Calculated properties

Ba3HfMn2O9 [P3m1] / DFT-PBEsol / calculated smallest valence-to-conduction band gap at the same k-point 1.417 eV
BaAu2P4 [Fddd], at 6 GPa / DFT (r2SCAN) / calculated VBM–CBM gap 0.5 eV